## isolated Pt adatom on Mo(110) under 3% biaxial compressive strain
r²SCAN+rVV10 results
shortest interatomic distance to Mo at the equilibrium adsorption site (lowest in energy): 2.51 angstrom
adatom height at the lowest-energy site, relative to the outermost atom of the clean surface: 1.95 angstrom
Bader charge at the preferred adsorption site: -0.77 e
adatom local spin magnetic moment, magnitude, by Hirshfeld analysis at the energetically most favourable site: 0.00 μB